- β-RbCrCl3 [C2/m], (100) surface, 6.0 Å slab: r2SCAN meta-GGA (remark: not the ground state) total magnetic moment per atom 0.80 μ_B/atom